First-principles data

PBEsol run on single Rh adatom on the adsorbate-free Ti-terminated TiN(111) face, unreacted with the surface (remark: the same calculation in r2SCAN+rVV10 missed its lab check; includes a change of the slab's own moment; the slab's magnetism may be an artefact) finished: energy required to remove the adatom from the surface to vacuum as a free atom = 7.08 eV
rev-vdW-DF2 run on single Ir adatom on Si(100)-(2×1), with one NH2 and one H on each dimer, and every NH2 on the same side of the row, including any reaction with the surface (remark: the same calculation in r2SCAN+rVV10 missed its lab check; an atom lies within the surface; it reacts with the surface, and a lower structure may well be missing) finished: energy required to remove the adatom from the surface to vacuum as a free atom = 6.19 eV
PBEsol run on a single Rh adatom on hydroxylated α-Al2O3(0001), with 15.3 bridging OH per nm², unreacted with the surface (remark: the same calculation in r2SCAN+rVV10 missed its lab check) finished: energy required to remove the adatom from the surface to vacuum as a free atom = 1.54 eV
r2SCAN+rVV10 run on a single Cu adatom on α-cristobalite SiO2(101) with 4.9 Si-H per nm², unreacted with the surface (remark: this method missed its lab check) finished: energy required to remove the adatom from the surface to vacuum as a free atom = 0.35 eV